formula & symmetry & system & method & electronic density of states near the Fermi level (within about 0.2 eV) [states/eV per atom] \\
\hline
WB4 & Immm & -1.5% biaxial strain in the (001) plane & rev-vdW-DF2 & 0.087 \\